1. SrPb3S4 (R-3m, rhombohedral): r2SCAN+rVV10 calculated density 6.54 g/cm³, energy relative to competing phases 14 meV atom⁻¹, cohesive energy 4.06 eV per atom
2. KGe3As3 (Pnma, orthorhombic): r2SCAN+rVV10 calculated density 4.53 g/cm³, energy relative to competing phases 12 meV atom⁻¹, cohesive energy 3.43 eV per atom
3. Sc12Zr24C24N12F (R3, rhombohedral), spin-unpolarized: r2SCAN meta-GGA calculated density 5.74 g/cm³, cohesive energy 7.06 eV per atom, density of states at the Fermi level 0.108 per eV per atom
4. AuIn7Nb8F48 (R-3, rhombohedral): r2SCAN meta-GGA calculated density 3.68 g/cm³, energy relative to competing phases 66 meV atom⁻¹, cohesive energy 4.71 eV per atom
5. Tl2Hg5Te8 (I-4m2, tetragonal): r2SCAN+rVV10 calculated density 7.61 g/cm³, energy relative to competing phases 32 meV atom⁻¹, cohesive energy 2.03 eV per atom
6. Ba5GeTa36O96 (C2): r2SCAN meta-GGA calculated density 8.07 g/cm³, energy relative to competing phases 7 meV atom⁻¹, cohesive energy 7.27 eV per atom
7. La2ZrO5 (Pnma): r2SCAN meta-GGA calculated density 5.65 g/cm³, cohesive energy 7.21 eV per atom
8. Ti3MoIr (Cmcm, orthorhombic): DFT (PBEsol) calculated density 9.52 g/cm³, energy relative to competing phases -8 meV atom⁻¹, density of states at the Fermi level 1.04 per eV per atom
9. Gd2WO6 (P2_12_12_1, orthorhombic): r2SCAN+rVV10 calculated density 8.24 g/cm³, energy relative to competing phases 15 meV atom⁻¹, cohesive energy 7.07 eV per atom
10. SrSn3Se4 (Pm, monoclinic): r2SCAN+rVV10 calculated density 5.69 g/cm³, energy relative to competing phases 31 meV atom⁻¹, cohesive energy 3.82 eV per atom
11. La2Fe2Ge2N (C2/m, monoclinic): r2SCAN meta-GGA calculated density 6.86 g/cm³, energy relative to competing phases 4 meV atom⁻¹, cohesive energy 5.03 eV per atom, density of states at the Fermi level 0.38 per eV per atom
12. Nb3SnC2 (P6_3/mmc, hexagonal): r2SCAN meta-GGA calculated density 8.18 g/cm³, energy relative to competing phases 33 meV atom⁻¹, cohesive energy 6.81 eV per atom, density of states at the Fermi level 0.48 per eV per atom